Calculated properties

monoclinic hafnium oxide [P2₁/c], Hᵢ–Ti_Hf center by HSE06 -> metastable (0/-1) acceptor level above the valence band 4.69 eV, metastable (0/-1) acceptor level below the conduction band 1.00 eV, metastable (-1/-2) double acceptor level above the valence band 4.09 eV, metastable (-1/-2) double acceptor level below the conduction band 1.60 eV